Task: estimate the transition-state theory on HSE06-D3(BJ)//r2SCAN+rVV10 result for the reaction Ru(tmm)(CO)3 → Ru(tmm)(CO)2* + CO (Ru(tmm)(CO)3 = tricarbonyl(trimethylenemethane)ruthenium) on amorphous HfO2 with no terminating surface groups (lateral cell area 1.19 nm², under 10 Pa of gas) (remark: not checked against measurements; one patch of a glass that a learned potential made).
Answer: Arrhenius activation energy for desorption of the gaseous product at 250 °C 0.22 eV and log10 of the desorption rate constant of the gaseous product in s⁻¹ at 250 °C 12.9